Computed values

amorphous-phase CaMgSi$_{2}$O$_{6}$, reaction Mg-O + HF → Mg-F + H-O of one molecule with one Mg-O bond, after reaction at a representative 1.97 Å Mg–O bond, attacked Mg with 4 O neighbours, leaving O with 1 Si and 2 Mg at 112°, 125° to the bond by r2SCAN+rVV10 (remark: a learned potential made the glass; other bonds change too; the molecule falls apart with no barrier; the attacked bond doesn't fully break) -> net atomic charge on the attacked Mg (Bader) 1.69 e, Bader charge q(O) of the leaving atom -1.56 e, Bader charge on the F atom of the molecule -0.84 e, QTAIM charge of the transferred H atom 0.68 e